When the point defect Ca_Zr in hafnium zirconate (HfZrO4) in Cmmm is calculated with HSE (remark: a further charge may be stable), the highest thermodynamically stable charge state is 1 e and the minimum stable charge q_min is -2 e. We ran BEEF-vdW on rescaled rev-vdW-DF2 geometries on a substitutional Ir impurity at a lattice site 5.2 Å beneath the (110) surface of Rh (remark: the same calculation in rev-vdW-DF2 missed its lab check on pure metals) and found that its Ir-for-Rh substitution energy vs. solid iridium and rhodium is -0.04 eV.